First-principles data

According to PBE+rVV10L, Ir3Al4 in C2/m (remark: doubtful: it includes the strain energy of another functional's geometry) has a ΔH_f of -0.45 eV/atom.

According to r²SCAN+rVV10+SOC, SeS2 in C2 (C2 order with 33% unlike pairs) (remark: doubtful: it includes the strain energy of another functional's geometry) has a ΔH_f of -0.03 eV/atom.

According to PET-OMat-S (machine-learned potential), CoTiSn in P63/mmc has a ΔH_f of -0.32 eV/atom.

At the RPBE level, Ir3RhAl4 in Im-3m (remark: doubtful: it includes the strain energy of another functional's geometry) shows a ΔH_f of -0.93 eV/atom.

According to PET-OMat-S (machine-learned potential), Hg2MgHfSe4 in P-3m1 has a ΔH_f of -0.62 eV/atom.

According to DFT-PBE, GeSi11 in Cm has a ΔH_f of 0.01 eV/atom.

At the MACE-MPA-0+D3(BJ) (machine-learned potential) level, Sr6PbSnO2 in P4/mmm shows a ΔH_f of -1.64 eV/atom.

At the DFT-PBEsol level, KErH2 in P-3m1 shows a ΔH_f of -0.23 eV/atom.

According to DFT-PBEsol, CoNi2Ag3 in Cm has a ΔH_f of 0.39 eV/atom.

At the DFT-PBE level, BaNiHfO4 in I4mm (remark: doubtful: it includes the strain energy of another functional's geometry) shows a ΔH_f of -2.29 eV/atom.

At the MACE-MPA-0 (machine-learned potential) level, ScTi3O4 in Cmmm shows a ΔH_f of -2.63 eV/atom.

According to DFT-PBEsol, GaTaC2 in P63mc has a ΔH_f of 0.28 eV/atom.